Formula	Space group	Case	Theory	Near-Fermi-level density of states (DOS, window half-width ≈ 0.4 eV) [states/eV per atom]
Rh3W	#194	Sn replacing W, 16.7% Sn substitution	LDA	0.715